DFT results

Crystal  Symmetry  System  Method  Result
Rb<sub>2</sub>OsO<sub>2</sub>F<sub>4</sub>  C2/m, #12  -  PBEsol  volume 16 A^3/atom
CuC<sub>2</sub>P<sub>3</sub>  Cmcm, #63  -  rVV10  ΔE<sub>f</sub> 0.7 eV/atom
InGa<sub>5</sub>Sb<sub>6</sub>  R3, #146  -2% biaxial strain parallel to (0001)  PET-OMAD-S (machine-learned potential)  total energy per atom referenced to zero strain 7.804 meV atom⁻¹; half-trace of the in-plane stress tensor (compression negative) -2.187 GPa
K<sub>2</sub>Na<sub>2</sub>GeO<sub>4</sub>  C2/m, #12  -  HSE06  volume 15 A^3/atom